{"compound": "Mg2HgZn2Se5", "space_group": "R3m", "system": "(11-20) surface, 8.3 Å film", "method": "DFT-HSE06", "surface energy σ [J/m^2]": 0.33}
{"compound": "Sc5Sb4S(1 0 0) surface", "space_group": "No. 139", "system": "8.1 Å film", "method": "DFT-HSE06", "calculated energy band gap [eV]": 0.00}
{"compound": "Mg3Ga(1 1 1) surface", "space_group": "No. 221", "system": "7.5 Å film", "method": "DFT (LDA)", "N(E) within ~0.2 eV of E_F [states/eV per atom]": 0.384}
{"compound": "SrPd2Ga", "space_group": "P63/mmc", "system": "(10-10) surface, 7.5 Å film", "method": "r2SCAN+SOC", "remark": "doubtful", "N(E) within ~0.2 eV of E_F [states/eV per atom]": 0.289}
{"compound": "Ta2AuAl", "space_group": "No. 99", "method": "DFT-PBEsol", "average volume per atom [A^3/atom]": 16.8}
{"compound": "Al3BN2P2", "space_group": "P3m1", "method": "DFT-HSE06", "remark": "doubtful: it includes the strain energy of another functional's geometry", "formation enthalpy [eV per atom]": -0.73}
{"compound": "Hf3Zr2TaN6", "space_group": "P3m1", "system": "S substituting for N (site 5 of 6), 1 in 24", "method": "DFT-PBEsol", "ΔE_sub [eV]": 2.64}
{"compound": "LaNi2Zn5", "system": "(010) thin film, about 7 Å thick (on the ordered crystal's own axes), with Hg for the outermost Zn", "method": "DFT-PBEsol", "remark": "doubtful", "N(E) within ~0.2 eV of E_F [states/eV per atom]": 0.596}